B2 AuLu (Pm3̄m), gold-197 Mössbauer spectra | r2SCAN | gold quadrupole splitting Δ 0.00 mm/s
cubic GaAuSc₂ (Fm3̄m), gold-197 Mössbauer spectra | r2SCAN | gold quadrupole splitting Δ 0.00 mm/s
ThCu4Au (F-43m), 197Au Mössbauer spectrum | r2SCAN | gold quadrupole splitting Δ 0.00 mm/s
cubic Ga₁₂AuLa₄ (Im3̄m), gold-197 Mössbauer spectra | r2SCAN | gold quadrupole splitting Δ 0.00 mm/s